Computed values

| crystal | case | theory | remark | activation barrier relative to the adsorbed state [eV] | transition-state energy relative to the separated reactants [eV] | reverse barrier from the adsorbed products [eV] | overall kinetic barrier for reaction and desorption (largest cumulative climb between any state and a later one) [eV] |
|---|---|---|---|---|---|---|---|
| silanol-terminated SiO₂(101) in the α-cristobalite structure, α_OH = 4.9 OH/nm² (single silanols only) | reaction O-Sn(NMe2)3* + NH3 → O-Sn(NH2)(NMe2)2* + HNMe2 (co-reactant's ligand exchange; following O-H* + Sn(NMe2)4 → O-Sn(NMe2)3* + HNMe2; the grafted Sn is bonded to one O of the surface), cell cross-section 1.63 nm² parallel to the surface | rev-vdW-DF2//r²SCAN+rVV10 | r2SCAN+rVV10 missed its lab check on barriers | 0.45 | -0.27 | 0.44 | 0.78 |